Within r2SCAN+rVV10, Sc₂Te₃ (scandium telluride) [R3̄c] is found to have a calculated band gap of 0.60 eV.

Within r2SCAN+rVV10, Mn₃As (manganese arsenide) [P4/nmm] is found to have a calculated band gap of 0.00 eV.

Within r2SCAN, CaAuAlO₄ (calcium gold aluminum oxide) [P2₁2₁2₁] is found to have a calculated band gap of 2.63 eV.

Within DD-r2SCANH with spin-orbit coupling, Au1 Cs4 Cu3 Se2 Te14 [P1] is found to have a calculated band gap of 0.79 eV.